Computed values

- wurtzite GaN (P63mc), N interstitial, total spin moment of 2 μB in the +1 charge state and 1 μB in the 0 charge state: DFT-r2SCAN (remark: from an extrapolated curve; such barriers missed their lab check, and real ones can be far lower) classical barrier for electron capture at charge state +1 (configuration-coordinate diagram) 0.00 eV, classical hole-capture energy barrier from the crossing of the configuration-coordinate curves, initial charge 0 0.08 eV
- NiAl (Pm-3m), B migration by the interstitial mechanism: RPBE on rescaled r2SCAN geometries (remark: not checked against measurements; one hop wasn't confirmed by a DFT saddle, so a barrier may be higher; a lower path may have been missed) migration barrier for 3D diffusion without ZPE correction 0.19 eV, activation energy for three-dimensional migration including r2SCAN zero-point energy 0.15 eV
- the (11-23)[1-100] symmetric tilt grain boundary in hcp Zr: DFT-r2SCAN (remark: not checked against measurements; r2SCAN puts another bulk phase lower; a lower structure may exist; may depend on the cell's size; the boundary is a wide layer) work of separation 3.14 J m⁻²
- Cu (Fm-3m), step edge parallel to [010] between (100) terraces, unreconstructed, monatomic step, from vicinal (301), terrace width 5.3 Å: LDA on rescaled PBEsol geometries (remark: the same calculation in r2SCAN+rVV10 missed its lab check) step formation energy E_step per unit cell along the step 341 meV, E_step per unit length 96.5 meV/Å
- surface-bound CH3CH2CHCH on PtSi (011) in the b < a < c axis setting, Si-terminated: r2SCAN+rVV10//rev-vdW-DF2 (remark: the same calculation in rev-vdW-DF2 missed its lab check) formation energy ΔE_f with respect to gaseous CH4 and H2 2.81 eV
- the gas-phase dissociative electron attachment e⁻ + IrCp(C2H4) → Ir(C2H4) + Cp⁻: r2SCAN-D4//ωB97X-D3(BJ) (remark: not checked against measurements) reaction threshold energy from thermochemistry at 0 K 2.13 eV
- a free-standing (01-12) film of 8 cation layers cut from α (corundum, R-3c) Ga2O3, indexed on a 5.0 × 5.0 × 13.4 Å cell, with 3 H2O taken up on each face per 27 Å² cell: one-shot HSE06 on r2SCAN+rVV10 orbitals and geometries (remark: not checked against measurements; some molecules are loosely bound and turn easily; sensitive to the arrangement of H; the k-mesh can miss a band edge) electron affinity from the bulk CBM, averaged over both surfaces 4.50 eV
- gaseous ZnEtCl, name: chloro(ethyl)zinc: ωB97X-D3(BJ) charge on the Zn atom from Hirshfeld population analysis (HPA) 0.51 e, Hirshfeld charge of the ethyl ligand -0.19 e, charge on the Cl atom from Hirshfeld population analysis (HPA) -0.33 e
- formation of BBr2SiBrCl2 from BBr3 and SiCl2 via gas-phase insertion: transition-state theory with Eckart tunneling on PBE0-D3(BJ)//ωB97X-D3(BJ) (remark: the same calculation in ωB97M-V missed its lab check on rates; overstated, as the saddle lies below the reactants; may be far slower at low pressure) log10(k_∞/cm³ molecule⁻¹ s⁻¹) at 100 °C -12.5, log10(k_∞/cm³ molecule⁻¹ s⁻¹) at 200 °C -12.9, log10(k_∞/cm³ molecule⁻¹ s⁻¹) at 300 °C -13.2, log10(k_∞/cm³ molecule⁻¹ s⁻¹) at 400 °C -13.4
- the reaction SiH3OC(CH3)(CHC(CH3)(O))* → acac* + SiH3* on Rh(211), acac: acetylacetonate: harmonic transition-state theory on r2SCAN+rVV10//rev-vdW-DF2 (remark: the same calculation in rev-vdW-DF2 missed its lab check on barriers; a bond is so stretched that an adsorbate may be little more than its pieces; the path may rise further; it probably has a faster way to split; only an estimate, as no saddle converged; the slab's lower magnetic state isn't used; further bonds break past the saddle) log10 of the reverse rate constant in s⁻¹ at 300 °C, per site at unit coverages -6.4
- neutral Cl atom interacting with a neutral Kr atom in vacuum, pair energy minus the sum of the isolated-atom energies, lowest state found: scalar-relativistic LDA (remark: not checked against measurements) interaction energy ΔE_int at 0.2 Å 11250.1 eV, interaction energy ΔE_int at 0.25 Å 6889.5 eV, interaction energy ΔE_int at 0.3 Å 4480.8 eV, interaction energy ΔE_int at 0.35 Å 3082.7 eV, interaction energy ΔE_int at 0.4 Å 2222.0 eV, interaction energy ΔE_int at 0.45 Å 1633.1 eV
- gas-phase reaction ZnCl2(NH2Me) → ZnCl2 + MeNH2: a collision-limit estimate on ωB97M-V//PBE0-D3(BJ) (remark: not checked against measurements) log10 of the upper limit to the high-pressure-limit rate constant (s⁻¹) at 200 °C 6.0, log10 of the upper limit to the high-pressure-limit rate constant (s⁻¹) at 300 °C 7.8, log10 of the upper limit to the high-pressure-limit rate constant (s⁻¹) at 400 °C 9.1
- reaction cyclo[CCHCHCHCH]* → cyclo[CCCHCHCH]* + H* on Si-terminated CoSi2(111): harmonic transition-state theory on optB88-vdW//rev-vdW-DF2 (remark: the same calculation in rev-vdW-DF2 missed its lab check on barriers) decadic logarithm of the forward rate coefficient in s⁻¹ at 200 °C 2.4, decadic logarithm of the forward rate coefficient in s⁻¹ at 300 °C 4.2, decadic logarithm of the forward rate coefficient in s⁻¹ at 400 °C 5.5, log10 of the reverse rate constant in s⁻¹ at 300 °C, per site at unit coverages 5.0
- substitutional Ga on the W site in freestanding 2H-WSe2 monolayer: r2SCAN+rVV10 (remark: a lower bound, as the guest's own compounds aren't counted; not checked against measurements) ΔH_f(q = 0), W-rich, Ga referenced to its elemental solid 3.60 eV, ΔH_f(q = 0), Se-rich, Ga referenced to its elemental solid 1.98 eV
- hydrogenated amorphous carbon (a-C:H, 36 at.% H, C96H54 cell), one triplet O2 molecule, passing through the 17-membered carbon ring at one cell's bottleneck, centered 1.63 Å from the nearest atom of the glass before gas insertion, closest approach O to H 1.96 Å: r2SCAN+rVV10 (remark: not checked against measurements; the glass is a bond-switching model; the search can miss sites where the gas takes an electron or reacts; a lower path may be missing) activation energy for permeation, from the gas phase to the top of the easiest path through the glass 1.36 eV, activation energy for diffusion, from the most stable site to the top of the easiest path through the glass 1.64 eV, change in the permeation barrier due to zero-point motion 0.05 eV
- gas-phase reaction SiH3OC(CF3)(CHC(CF3)(O)) → SiH3OC(CF3)(CHCO) + CF3: ωB97M-V//PBE0-D3(BJ) (remark: not checked against measurements) Δ_rH(298 K) 346.1 kJ mol⁻¹
- non-crystalline InGaZnO4 formed by cooling at 270 kelvin per picosecond, Zn atom (bonded to 4 O; to 5 O without the defect; 1.88 Å from the defect) at an O vacancy (charge 0; the missing O was bonded to 2 In and 2 Zn; nearest metals Zn at 1.5 Å, Zn at 1.9 Å, In at 1.9 Å, In at 2.4 Å and Ga at 3.5 Å): LAK on r2SCAN geometries (remark: such values missed their lab check; a learned potential made the glass) ⁶⁷Zn quadrupole coupling C_Q (eQV_zz/h) 19.4 MHz
- neutral Mn atom interacting with a neutral Y atom in vacuum, lowest electronic state found, head-on collision, vs. center-of-mass energy: scalar-relativistic MP2 (remark: not checked against measurements; far from CCSD(T), as second order isn't enough) internuclear separation at closest approach for E = 3 eV 1.443 angstrom, internuclear separation at closest approach for E = 10 eV 1.355 angstrom, internuclear separation at closest approach for E = 30 eV 1.213 angstrom
- (101) face of low cristobalite (SiO2) bearing 4.9 F atoms per nm², etch step (*O)2SiF2 + FNO(g) → (*O)SiF3 + *ONO (FNO breaking the Si-O back bond; once the site has reacted with 1 HF), in-plane cell area of 1.63 nm²: HSE06-D3(BJ)//r2SCAN+rVV10 (remark: r2SCAN+rVV10 missed its lab check on barriers; a lower path may exist) E_a (from the adsorbed state) 0.69 eV, energy of the transition state with respect to the infinitely separated reactants 0.57 eV, reverse barrier 0.62 eV, overall barrier height (largest energy of any state relative to any preceding state) 0.69 eV
- a shorted capacitor of tetragonal (P4mm) PbTiO3 (001) between Ir-ended IrAl(001) electrodes, 17 cation planes thick, ending in TiO2, CsCl-type IrAl strained to fit the film, abrupt single-domain model, planes counted from the interface that the polarization points away from: r2SCAN+rVV10 (remark: not checked against measurements; the electrode is strained by up to 8.3%) Fermi-level density of states of cation layer 1 0.16 per eV per cation, Fermi-level density of states of cation layer 2 0.014 per eV per cation, Fermi-level density of states of cation layer 3 0.0069 per eV per cation, Fermi-level density of states of cation layer 4 0.00038 per eV per cation, Fermi-level density of states of cation layer 5 0.00023 per eV per cation, Fermi-level density of states of cation layer 6 1.1e-05 per eV per cation
- Mo in place of one Al atom 5.3 Å below the Al-terminated Al3Ta(110) surface: r2SCAN+rVV10 on rescaled rev-vdW-DF2 geometries (remark: the same calculation in rev-vdW-DF2 missed its lab check on pure metals) Mo-for-Al substitution energy vs. solid molybdenum and aluminum 1.80 eV
- aqueous cleavage of the Si-N bond of Si(SiH3)(NH2)2-NHSiH3 (a cluster model of silicon-rich nitride) by water (helped by H3PO4), 3 additional explicit water molecules, 1 M etchant, associative mechanism: r2SCAN-D4/SMD//B3LYP-D4 (remark: this method missed its lab check; in ωB97M-V/SMD it lies below a neighboring minimum, so is no barrier from that side) Gibbs free energy change at 25 °C from the separated reactants to transition state 4 (H-transfer step) -38.0 kJ mol⁻¹
- surface site with coordination number 5 on α-AlF3(01-12), reaction Al(NMe3)2* + 3 F* → Al vacancy + AlF3(NMe3)2(g) at a top Al atom (originally bonded to 5 F), cell area 1.92 nm²: RPBE//r2SCAN+rVV10 (remark: not checked against measurements; a state may be metastable) E_des of the etch product 0.95 eV
- the reaction CH3N(CH)CH2* → CH3NCH* + CH2* on Al/Ir-terminated IrAl(110): harmonic transition-state theory on rev-vdW-DF2 (remark: this method missed its lab check on barriers) decadic logarithm of the forward rate coefficient in s⁻¹ at 200 °C 1.4, decadic logarithm of the forward rate coefficient in s⁻¹ at 300 °C 3.4, decadic logarithm of the forward rate coefficient in s⁻¹ at 400 °C 4.8, log10 of the reverse rate constant in s⁻¹ at 300 °C, per site at unit coverages 5.1